Computed values

| Compound | Symmetry | Case | Functional | Surface energy per unit area [J/m^2] |
|---|---|---|---|---|
| Tl₃TaS₂(0001) slab | P6̄m2 | - | r2SCAN+rVV10 | 0.3 |
| TlScTe₂(101̄4) slab | R3̄m | - | r2SCAN+rVV10 | 0.4 |
| A15 Ta₃Sb(310) slab | - | - | r²SCAN | 2.2 |
| V₃SbO₁₀(112) slab | P4/n | - | r2SCAN+rVV10 | 0.6 |
| ZnGaGeN3 | C2221 | (101) surface | r²SCAN | 2.0 |
| Sr₆Mg₂₃Bi(100) slab | Fm3̄m | alternate slab termination | r²SCAN | 0.7 |
| Sc₂ReTc₃(202̄3) slab | P6₃/mmc | - | r²SCAN | 2.6 |
| TlNbI₆(213̄1) slab | R3 | - | r2SCAN+rVV10 | 0.2 |
| YMg₄Cu(230) slab | Cmmm | - | r²SCAN | 1.0 |
| Ti₅C₄O(001) slab | I4/m | - | r²SCAN | 1.6 |
| spinel MgRh₂O₄(100) slab | - | - | r2SCAN+rVV10 | 1.9 |
| Nb₂WO₃(001) slab | P4/mmm | - | r²SCAN | 1.7 |